Computed values

HSE06 hybrid DFT run on LaGaSe2 (Pm) finished: computed width of the largest electronic gap close to EF = 0.918 eV, computed energy gap between occupied and unoccupied states = 0.918 eV